r²SCAN+rVV10 run on ScCsSeS (space group R3m) finished: K0 = 49 GPa
DFT-r2SCAN run on AlLiC (space group F-43m) finished: enthalpy of formation = -0.20 eV/atom